[optB86b-vdW] MgRh₄TiZn₂ (space group I4̄m2) (remark: doubtful: it includes the strain energy of another functional's geometry): energy relative to the P4/mmm order with 100% unlike pairs = 12.52 meV/atom
[SOGGA] CuGa₂Rh₄Zn (space group P4/mmm), P4/mmm ordering, 67% unlike pairs (remark: doubtful: it includes the strain energy of another functional's geometry): energy relative to the P4/mmm order with 100% unlike pairs = 19.74 meV/atom
[PET-OMat-S (machine-learned potential)] AlCo₄GaNb₂ (space group P4/mmm), P4/mmm ordering, 33% unlike pairs: energy relative to the P4/mmm order with 100% unlike pairs = 85.15 meV/atom